Simulation summary

Formula  Symmetry  Case  Theory  Remark  Result
Mo$_{3}$V$_{4}$  R$\bar{3}$m  (0001) surface, 6.2 Å film  DFT-PBEsol  -  E$_{surf}$ 3.40 J/m^2
ordered Sn$_{0.5}$Ge$_{0.5}$  P2$_{1}$  -  r2SCAN+D3(BJ)-ATM  -  mean atomic volume 25.5 Å³ per atom
Ir$_{4}$LaSe$_{8}$  R$\bar{3}$m  Br at the Se position (site 1 of 2), 1 in 16  TPSS  -  electronic density of states near the Fermi level (within about 0.4 eV) 0.292 states/eV per atom
CCs  P31m  neutral missing Cs atom (site 2 of 2), 36-atom cell  DFT (LDA)  doubtful  net spin magnetic moment per cell 0.448 μ_B; maximum local spin moment 0.018 μ_B
TiNi2Ga  P4/mmm  (110) surface, 6.4 Å film  DFT (LDA)  -  calculated band gap 0.00 eV
AgNi$_{2}$Te$_{3}$  P$\bar{3}$m1  neutral missing Ag atom, 36-atom cell  DFT-HSE06  -  electronic density of states near the Fermi level (within about 0.4 eV) 0.198 states/eV per atom
AlHf$_{2}$Nb  Cmcm  neutral H interstitial, 32-atom cell  DFT-PBEsol  -  electronic density of states near the Fermi level (within about 0.4 eV) 0.901 states/eV per atom
PdSe$_{2}$Zr$_{6}$  P$\bar{6}$2m  -  r2SCAN+SOC  doubtful: it includes the strain energy of another functional's geometry  heat of formation -0.82 eV atom⁻¹